Calculated properties

PBEsol gives NiGe (101̄0) (P6/mmm) (10.0 Å film) a work function of 4.72 eV. r2SCAN gives a neutral B interstitial defect (Bᵢ) in V₂Al (I4/mmm) (27-atom cell, Al-rich) a defect formation energy of 0.80 eV. MACE-MPA-0 (machine-learned potential) gives Ni₅Sn (Cmmm) (remark: without LO-TO splitting) a top optical phonon of 245 cm-1. PBEsol+SOC gives BaSrCrNbO₆ (F4̄3m) (remark: not the ground state) a net moment of 0.30 μB/atom. HSE06 predicts that As substituting for Sn in Pt2SnSi2 (P63/mmc) (1 in 8) has a density of states within about 0.4 eV of the Fermi level of 0.269 states/eV per atom. PBEsol gives Sr₃Nb₂O₇ (I4/mmm) a density of states within about 0.4 eV of the Fermi level of 0.228 states/eV per atom. r2SCAN+rVV10 predicts that the (110) surface of Sc2HfIn3 (P4/mmm) (8.9 Å film) has a work function of 3.86 eV. r2SCAN+SOC gives a substitutional Cl impurity at the Se site (Cl_Se) in Ba₂SeTe (Pmmn) (1 in 8) (remark: doubtful: it includes the strain energy of another functional's geometry) a substitution energy of 0.20 eV.